| compound | symmetry | system | method | result |
|---|---|---|---|---|
| VPt3S8 | P-3m1 | Bi substituting for Pt (site 1 of 2), 1 in 9 | r²SCAN+D3(BJ) | density of states within about 0.4 eV of the Fermi level 0.300 states/eV per atom; spin polarisation near the Fermi level 62.12 %; largest spin moment on one atom 1.393 μB |
| MoSn4S10 | C2/m | sheet, 2 layers | DFT-LDA | net magnetic moment 0.06 μB per atom |